Within DFT-LDA, a two-dimensional structure of ordered NbSe0.5Te1.5 is found to have a work function of 5.33 eV. orthorhombic CoB(0 1 0) in Cmcm (7.1 Å thin film) was studied in GGA-PBEsol, where its work function equals 5.16 eV. hexagonal GaLiHf(11-20) in P-6m2 (8.8 Å thin film) was studied in GGA-PBEsol, where its work function equals 3.71 eV. Within r²SCAN, delafossite InCuO2(10-10) in R-3m (6.8 Å thin film) is found to have a work function of 5.84 eV. trigonal Sc2LuN3(10-10) in P-3m1 (8.4 Å thin film) was studied in GGA-PBE, where its work function equals 3.66 eV. Within GGA-PBEsol, a two-dimensional structure of ordered Hf0.5Zr0.5SnTe4 is found to have a work function of 5.18 eV. Within GGA-PBEsol, a (110)-oriented film of AlSc2Mg (roughly 7 Å in thickness, outermost Mg sites occupied by Cd) is found to have a work function of 3.96 eV. The (11-20) surface of Ga2Al3AsSb4 in R3m (6.4 Å film) was studied in GGA-PBEsol (remark: doubtful), where its work function equals 4.88 eV.